Simulation summary

| crystal | symmetry | case | functional | remark | result |
|---|---|---|---|---|---|
| MoVGe₄ | P2₁/m | ε_[100] = -2%, uniaxial | PBEsol | - | mean atomic volume 15 Å^3/atom |
| CoTmS₃ | Pnma | - | PBE | - | unit-cell edge length a 7.589 Å; b-axis lattice constant 3.591 Å; c-axis length 12.21 Å |
| Cd4S2SeTe | Pm | at 1 GPa | PBEsol | - | calculated electronic band gap 0.2 eV |
| ordered Ge₀.₅Si₀.₅O₂ | P-42₁m | - | PBE | - | effective mass of electrons 0.31 m_0 |
| AgAuCl₂ | R3m | - | HSE06@PBE | - | calculated electronic band gap 1.1 eV |
| ordered PtCoSi₀.₅Ge₁.₅ | Pm | - | revTPSS | - | density of electronic states g(E) within roughly 0.2 eV on either side of the Fermi level 0.203 states/eV per atom |
| Sn₂MgTeO₆ | Fm-3m | - | PBEsol | without LO-TO splitting | maximum zone-center phonon frequency (no LO-TO splitting) 770 cm-1 |
| 1T-VS₂ | - | lattice parameters set to TiS₂ values | rev-vdW-DF2 | - | wavenumber of the lowest-lying optical phonon at the Brillouin zone centre (negative if imaginary) -74.81 cm-1 |